Simulation summary

DFT-r2SCAN predicts that Pd3CuAl4 in P4/mmm has an enthalpy of formation of -0.7 eV atom⁻¹. DFT-r2SCAN gives Au3Al in Pmmn a cell volume per atom of 17 Å3/atom. DFT-r2SCAN predicts that MnNi9Ge2 in P4/mmm has an interband ε2 at 0.5 eV of 98, an interband ε2 at 0.75 eV of 63, an interband ε2 at 1 eV of 59, an interband ε2 at 1.25 eV of 42, an interband ε2 at 1.5 eV of 40 and an interband ε2 at 2 eV of 25. r2SCAN+rVV10 gives Cs2CaZnBi2 in Ibam an energy above hull (E_hull) of 28 meV atom⁻¹, a cohesion energy of 2.38 eV atom⁻¹, a ρ_calc of 5.57 g/cm^3 and a formation energy E_f calculated with spin–orbit coupling (SOC) of -0.611 eV atom⁻¹. DFT-r2SCAN gives GaTi3VSe8 in R3m an unsigned quadrupole coupling constant (QCC) of Ti of 4.69 MHz, a maximum titanium nuclear quadrupole resonance (NQR) frequency of 0.985 MHz, a Vzz at the V nucleus of 1.03 ×10²¹ V/m², an EFG asymmetry (V) of 0.00, an unsigned quadrupole coupling constant (QCC) of V of 1.29 MHz and a maximum vanadium nuclear quadrupole resonance (NQR) frequency of 0.277 MHz. DFT-r2SCAN gives YCoSiN in P4/nmm a cell volume per atom of 13 Å3/atom. r2SCAN+rVV10 gives recoil-free γ-ray resonance absorption by iridium-193 in NbIrS4 in Pmn2_1 an average Mössbauer isomer shift (IS) referenced to iridium metal of -0.29 mm/s. DFT-r2SCAN gives K2PdO3 in P63/mcm an electron density-of-states effective mass of 17 m0, an effective density of states in the conduction band at room temperature of 1.8e+21 cm⁻³, an E_CB2 − E_CB1 of 0.00 eV, a valence-band hole effective mass of 3.4 m0, an effective hole mass for density of states calculations of 8.2 m0 and an effective density of states in the valence band at room temperature of 5.9e+20 cm⁻³. DFT-r2SCAN gives Mg2MnPd5 in Pbam a mean atoms-in-molecules (AIM) charge on Mg of 1.60 e, a mean atoms-in-molecules (AIM) charge on Mn of 0.82 e and a mean atoms-in-molecules (AIM) charge on Pd of -0.80 e. r2SCAN+rVV10 gives Cu2SbSe3 in C2/m an interband ε2 at 3 eV of 14 and an interband ε2 at 5 eV of 7.7. r2SCAN + SOC gives IrBiP in P2_1/c a hole-band spin splitting of 0.00 meV, a VB spin-splitting coefficient α of 0.00 eV Å, a spin splitting of the conduction band of 0.00 meV and a spin-splitting strength α in the conduction band of 0.00 eV Å. DFT-r2SCAN predicts that CaNiGe2 in Cmcm has an elastic modulus c11 of 126 GPa, an elastic modulus c12 of 57.5 GPa, an elastic modulus c13 of 35.3 GPa, an elastic modulus c22 of 153 GPa, an elastic modulus c23 of 81.8 GPa and an elastic modulus c33 of 155 GPa.